{"compound": "CsAg2InS3", "space_group": "P21/c", "method": "G0W0@r2SCAN (with r2SCAN's spin-orbit coupling added)", "calculated E_g^dir (G0W0+SOC) [eV]": 2.22, "calculated difference between the direct and fundamental band gaps (G0W0+SOC) [eV]": 0.04}
{"compound": "KLaSiS4", "space_group": "P21", "method": "G0W0@r2SCAN (with r2SCAN's spin-orbit coupling added)", "calculated E_g^dir (G0W0+SOC) [eV]": 4.64, "calculated difference between the direct and fundamental band gaps (G0W0+SOC) [eV]": 0.05}
{"compound": "Mg2ZnAs2", "space_group": "P3m1", "method": "G0W0@r2SCAN (with r2SCAN's spin-orbit coupling added)", "calculated E_g^dir (G0W0+SOC) [eV]": 1.56, "calculated difference between the direct and fundamental band gaps (G0W0+SOC) [eV]": 0.23}
{"compound": "CsI5", "space_group": "Cmcm", "method": "G0W0@r2SCAN (with r2SCAN's spin-orbit coupling added)", "calculated E_g^dir (G0W0+SOC) [eV]": 2.53, "calculated difference between the direct and fundamental band gaps (G0W0+SOC) [eV]": 0.16}
{"compound": "ZnInAlO4", "space_group": "Cmcm", "method": "G0W0@r2SCAN (with r2SCAN's spin-orbit coupling added)", "calculated E_g^dir (G0W0+SOC) [eV]": 4.22, "calculated difference between the direct and fundamental band gaps (G0W0+SOC) [eV]": 0.18}
{"compound": "LaSbS3", "space_group": "P21/c", "method": "G0W0@r2SCAN (with r2SCAN's spin-orbit coupling added)", "calculated E_g^dir (G0W0+SOC) [eV]": 3.04, "calculated difference between the direct and fundamental band gaps (G0W0+SOC) [eV]": 0.33}
{"compound": "Li2BaGeS4", "space_group": "I-42m", "method": "G0W0@r2SCAN (with r2SCAN's spin-orbit coupling added)", "calculated E_g^dir (G0W0+SOC) [eV]": 4.06, "calculated difference between the direct and fundamental band gaps (G0W0+SOC) [eV]": 0.00}
{"compound": "LiZnP", "space_group": "F-43m", "method": "G0W0@r2SCAN (with r2SCAN's spin-orbit coupling added)", "calculated E_g^dir (G0W0+SOC) [eV]": 2.63, "calculated difference between the direct and fundamental band gaps (G0W0+SOC) [eV]": 0.56}
{"compound": "Ag2BeGeS4", "space_group": "I-4", "method": "G0W0@r2SCAN (with r2SCAN's spin-orbit coupling added)", "calculated E_g^dir (G0W0+SOC) [eV]": 2.77, "calculated difference between the direct and fundamental band gaps (G0W0+SOC) [eV]": 0.00}
{"compound": "chalcopyrite CdSiAs2", "space_group": "I-42d", "method": "G0W0@r2SCAN (with r2SCAN's spin-orbit coupling added)", "calculated E_g^dir (G0W0+SOC) [eV]": 1.45, "calculated difference between the direct and fundamental band gaps (G0W0+SOC) [eV]": 0.00}
{"compound": "InGaAsP", "space_group": "R3m", "method": "G0W0@r2SCAN (with r2SCAN's spin-orbit coupling added)", "calculated E_g^dir (G0W0+SOC) [eV]": 0.68, "calculated difference between the direct and fundamental band gaps (G0W0+SOC) [eV]": 0.00}
{"compound": "CaSn2P2", "space_group": "P63/mmc", "method": "G0W0@r2SCAN (with r2SCAN's spin-orbit coupling added)", "calculated E_g^dir (G0W0+SOC) [eV]": 1.77, "calculated difference between the direct and fundamental band gaps (G0W0+SOC) [eV]": 0.75}
{"compound": "AgZn2AlSe4", "space_group": "I-4", "method": "G0W0@r2SCAN (with r2SCAN's spin-orbit coupling added)", "calculated E_g^dir (G0W0+SOC) [eV]": 2.31, "calculated difference between the direct and fundamental band gaps (G0W0+SOC) [eV]": 0.00}
{"compound": "Mg2Al2S5", "space_group": "P-3m1", "method": "G0W0@r2SCAN", "calculated E_g^dir (G0W0+SOC) [eV]": 3.98, "calculated difference between the direct and fundamental band gaps (G0W0+SOC) [eV]": 0.14}
{"compound": "alpha-rhombohedral B", "method": "G0W0@r2SCAN", "calculated E_g^dir (G0W0+SOC) [eV]": 2.48, "calculated difference between the direct and fundamental band gaps (G0W0+SOC) [eV]": 0.38}
{"compound": "orthorhombic Bi2SiO5", "space_group": "Cmc21", "method": "G0W0@r2SCAN (with r2SCAN's spin-orbit coupling added)", "calculated E_g^dir (G0W0+SOC) [eV]": 4.23, "calculated difference between the direct and fundamental band gaps (G0W0+SOC) [eV]": 0.04}
{"compound": "MgCd2Te3", "space_group": "I-4m2", "method": "G0W0@r2SCAN (with r2SCAN's spin-orbit coupling added)", "calculated E_g^dir (G0W0+SOC) [eV]": 2.19, "calculated difference between the direct and fundamental band gaps (G0W0+SOC) [eV]": 0.00}
{"compound": "RbLaSiS4", "space_group": "Pnma", "method": "G0W0@r2SCAN (with r2SCAN's spin-orbit coupling added)", "calculated E_g^dir (G0W0+SOC) [eV]": 4.55, "calculated difference between the direct and fundamental band gaps (G0W0+SOC) [eV]": 0.03}
{"compound": "CaAl2Si2-type BaMg2As2", "method": "G0W0@r2SCAN (with r2SCAN's spin-orbit coupling added)", "calculated E_g^dir (G0W0+SOC) [eV]": 2.44, "calculated difference between the direct and fundamental band gaps (G0W0+SOC) [eV]": 0.47}
{"compound": "BiSb3Se6", "space_group": "P21/m", "method": "G0W0@r2SCAN (with r2SCAN's spin-orbit coupling added)", "calculated E_g^dir (G0W0+SOC) [eV]": 0.87, "calculated difference between the direct and fundamental band gaps (G0W0+SOC) [eV]": 0.21}
{"compound": "Mg2CdZn2Te5", "space_group": "I-4m2", "method": "G0W0@r2SCAN (with r2SCAN's spin-orbit coupling added)", "calculated E_g^dir (G0W0+SOC) [eV]": 2.45, "calculated difference between the direct and fundamental band gaps (G0W0+SOC) [eV]": 0.00}
{"compound": "Mg3CdSe4", "space_group": "I-42m", "method": "G0W0@r2SCAN (with r2SCAN's spin-orbit coupling added)", "calculated E_g^dir (G0W0+SOC) [eV]": 3.72, "calculated difference between the direct and fundamental band gaps (G0W0+SOC) [eV]": 0.00}
{"compound": "kesterite Ag2ZnSnTe4", "method": "G0W0@r2SCAN (with r2SCAN's spin-orbit coupling added)", "calculated E_g^dir (G0W0+SOC) [eV]": 0.69, "calculated difference between the direct and fundamental band gaps (G0W0+SOC) [eV]": 0.00}
{"compound": "K2ZnSe2", "space_group": "Ibam", "method": "G0W0@r2SCAN (with r2SCAN's spin-orbit coupling added)", "calculated E_g^dir (G0W0+SOC) [eV]": 3.91, "calculated difference between the direct and fundamental band gaps (G0W0+SOC) [eV]": 0.00}